AlHf2Ti [P4/mmm], on the lattice of HgHf2Ti by DFT-HSE06 (remark: without LO-TO splitting) → highest-frequency Γ mode without LO–TO splitting 250 cm-1
SiAsS [P-1], +2.4% uniaxial strain along [100] by rVV10 (remark: without LO-TO splitting) → highest-frequency Γ mode without LO–TO splitting 499 cm-1